Simulation summary

formula; symmetry; system; theory; result
VW; Pm-3m, No. 221; Zr_V, 1/16 substitution; DFT-PBEsol; average DOS within approximately ±0.4 eV of the Fermi level 0.895 states/eV per atom
AgCu2MnSe4; I-42m, No. 121; Pb_Ag, 1/4 substitution; OFR2; "average DOS within approximately ±0.4 eV of the Fermi level 0.510 states/eV per atom; spin polarization near EF 45.01 %; total spin magnetic moment of the cell 9.754 Bohr magnetons; largest local magnetic moment (spin contribution) 3.296 Bohr magnetons"
PtSeTe; P-3m1, No. 164; neutral Te_i, cell size N_atoms = 24; rev-vdW-DF2; average DOS within approximately ±0.4 eV of the Fermi level 0.389 states/eV per atom
BaAuIn3; I4mm, No. 107; neutral Au_i, cell size N_atoms = 25; BEEF-vdW; average DOS within approximately ±0.4 eV of the Fermi level 0.402 states/eV per atom